DFT results

## rhombohedral BiSbTe3 (R3m, no. 160)
DFT-LDA results
remark: doubtful: it includes the strain energy of another functional's geometry
ΔH_f: -0.16 eV/atom

## HfGe2N4 (Fd-3m)
GGA-PBE results
ΔH_f: -0.32 eV/atom

## L10 NiPd (P4/mmm, no. 123)
PET-OMat-S (machine-learned potential) results
ΔH_f: 0.02 eV/atom

## triclinic TaNbO5 (P-1, no. 2)
r²SCAN results
remark: doubtful: it includes the strain energy of another functional's geometry
ΔH_f: -2.99 eV/atom

## monoclinic Mg9ZnCd2O12 (C2/m, no. 12)
LAK results
remark: doubtful: it includes the strain energy of another functional's geometry
ΔH_f: -2.58 eV/atom

## rhombohedral MoSeTe (R3m, no. 160)
rVV10 results
remark: doubtful: it includes the strain energy of another functional's geometry
ΔH_f: -0.31 eV/atom

## orthorhombic TaW (Cmmm, no. 65)
GGA-PBE results
ΔH_f: -0.06 eV/atom

## tetragonal WGeSi (I4mm, no. 107)
GGA-PBE results
ΔH_f: -0.10 eV/atom

## monoclinic Sn2S3Se (Cm, no. 8), nanosheet, layer count 1
PET-MAD-S 1.6+D3(BJ) (machine-learned potential) results
ΔH_f: -0.48 eV/atom

## rhombohedral Hf2Zr3N5 (R-3m, no. 166)
PET-MAD-S 1.6 (machine-learned potential) results
ΔH_f: -1.96 eV/atom

## trigonal Li2FCl (P3m1, no. 156)
r²SCAN results
ΔH_f: -2.50 eV/atom

## monoclinic LaYTa2O8 (P2, no. 3)
GGA-PBEsol results
ΔH_f: -3.50 eV/atom